DFT results

Bi2CuScSe5 (space group #36)
functional: r2SCAN shifted to the HSE06 gap + spin-orbit coupling
refractive index at 589 nm for light polarized along a: 4.50
refractive index along the b axis at 589 nm: 4.44
refractive index along the c axis at 589 nm: 4.04